Simulation summary

Cu segregated to the coincidence interface between Rh(111) and Ti(0001) (one solute atom per 1.00 nm², matched at 16:13 surface cells, rotated by 13.9°, Ti strained by 1.6% and 1.6%) was studied in PBEsol (remark: the same calculation in r2SCAN missed its lab check; an idealized interface, with no sites tried inside the Ti; a lower structure may exist; the conductor would break within itself first), where its Rice-Wang change in cleavage work per impurity atom (negative when embrittling), impurity left on the Ti side of the cleaved interface equals 0.04 eV.
Within PBEsol, ruthenium at the coincidence-lattice interface of rhodium (111) with the tantalum-terminated (0001) face of WC-type TaN (one solute atom per 1.00 nm², matched at 16:13 surface cells, rotated by 13.9°, TaN strained by 1.5% and 1.5%) (remark: the same calculation in r2SCAN missed its lab check; an idealized interface, with no sites tried inside the TaN; the conductor would break within itself first) is found to have a Rice-Wang change in cleavage work per impurity atom (negative when embrittling), impurity left on the TaN side of the cleaved interface of -0.16 eV.